alpha-Al2O3 in R-3c, C on O's site next to a vacancy of O, in its lowest form at each charge; r²SCAN (remark: not checked against measurements); lowest principal value of the elastic dipole (positive if it expands the crystal) (charge 0): 2.1 eV; middle principal value of the elastic dipole (positive if it expands the crystal) (charge 0): 17.8 eV; highest principal value of the elastic dipole (positive if it expands the crystal) (charge 0): 18.7 eV
3C-silicon carbide in F-43m, no. 216, C vacancy defect neighboring a N dopant on a C site (Vac_C–N_C), energetically preferred configuration in each charge state; HSE (remark: not checked against measurements); lowest principal value of the elastic dipole (positive if it expands the crystal) (charge +1, Fermi level at the valence band top): -16.1 eV; middle principal value of the elastic dipole (positive if it expands the crystal) (charge +1, Fermi level at the valence band top): -14.3 eV; highest principal value of the elastic dipole (positive if it expands the crystal) (charge +1, Fermi level at the valence band top): 7.7 eV
HfO2 in Pca21, C on O's site next to Ti on Hf's site, in its lowest form at each charge; HSE (remark: not checked against measurements); lowest principal value of the elastic dipole (positive if it expands the crystal) (charge -2, Fermi level at the valence band top): 1.2 eV; middle principal value of the elastic dipole (positive if it expands the crystal) (charge -2, Fermi level at the valence band top): 6.6 eV; highest principal value of the elastic dipole (positive if it expands the crystal) (charge -2, Fermi level at the valence band top): 10.7 eV
diamond cubic Si in Fd-3m, vacancy of Si, in its lowest form at each charge; DD-r2SCAN (remark: the spin is unsure); lowest principal value of the elastic dipole (positive if it expands the crystal) (charge -1, Fermi level at the valence band top): -24.9 eV; middle principal value of the elastic dipole (positive if it expands the crystal) (charge -1, Fermi level at the valence band top): -10.1 eV; highest principal value of the elastic dipole (positive if it expands the crystal) (charge -1, Fermi level at the valence band top): -3.1 eV
InGaZnO4 in P2/m, Ga on Zn's site next to N on O's site, with its cations ordered, in its lowest form at each charge; DD-r2SCAN (remark: the supercell may bias an open shell's anisotropy; not checked against measurements); lowest principal value of the elastic dipole (positive if it expands the crystal) (charge +1, Fermi level at the valence band top): -1.0 eV; middle principal value of the elastic dipole (positive if it expands the crystal) (charge +1, Fermi level at the valence band top): -0.1 eV; highest principal value of the elastic dipole (positive if it expands the crystal) (charge +1, Fermi level at the valence band top): 7.2 eV
aluminum nitride, Ca dopant on an Al site (Ca_Al), energetically preferred configuration in each charge state; HSE (remark: not checked against measurements); lowest principal value of the elastic dipole (positive if it expands the crystal) (charge -1, Fermi level at the valence band top): 8.0 eV; middle principal value of the elastic dipole (positive if it expands the crystal) (charge -1, Fermi level at the valence band top): 22.1 eV; highest principal value of the elastic dipole (positive if it expands the crystal) (charge -1, Fermi level at the valence band top): 22.1 eV
monoclinic gallium(III) oxide, Ti dopant on a Ga site (Ti_Ga), energetically preferred configuration in each charge state; DD-r2SCAN (remark: not checked against measurements); lowest principal value of the elastic dipole (positive if it expands the crystal) (charge +1, Fermi level at the valence band top): 1.0 eV; middle principal value of the elastic dipole (positive if it expands the crystal) (charge +1, Fermi level at the valence band top): 1.2 eV; highest principal value of the elastic dipole (positive if it expands the crystal) (charge +1, Fermi level at the valence band top): 2.8 eV